Calculated properties

formula, space group, method, remark, result
β-MnS, "F-43m, no. 216", HSE06 hybrid DFT, -, calculated direct gap Eg^dir 3.39 eV
Ca10(AsO4)6(O2), "P1, no. 1", HSE06 hybrid DFT, -, calculated direct gap Eg^dir 4.28 eV; calculated E_gap with SO coupling 4.26 eV
NaSiSe2, P-1, HSE06 hybrid DFT, -, calculated direct gap Eg^dir 2.54 eV; calculated E_gap with SO coupling 2.52 eV
NdTaO4, "I41/a, no. 88", HSE06 hybrid DFT, 4f levels left out, calculated direct gap Eg^dir 6.41 eV